Calculations on O solute at the Al Σ5(210)[001] STGB (fcc) (interstitial site, solute coverage 5.61 atoms/nm²) with r2SCAN (remark: the solute changed the boundary's structure) yield a shortest O-Al distance of 1.86 Å and an expansion normal to the boundary, relative to the clean one of 0.18 Å.